DFT results

Crystal, Case, Theory, Remark, "ET,vert(-1→-2) − EV(Si₀.₅Ge₀.₅) [eV]", "E(q = -2, geometry of q = -1) − E(q = -2, relaxed geometry) [eV]", "ET,vert(-2→-1) − EV(Si₀.₅Ge₀.₅) [eV]", "E(q = -1, geometry of q = -2) − E(q = -1, relaxed geometry) [eV]", Configuration-coordinate difference ΔQ between the -1 and -2 charge states [amu^½ Å]
a Ge vacancy near the interface of pseudomorphic Si0.5Ge0.5 on Si(001), "0.7 Å into the Si0.5Ge0.5 from interface 1, at a site bonded to 1 Ge + 3 Si", HSE06, one site in one model; a nearby site is lower; a lower state of another sort isn't counted; includes a wider rearrangement of the stack; this method missed its lab check; includes rebonding, 0.78, 0.30, 0.24, 0.24, 24.8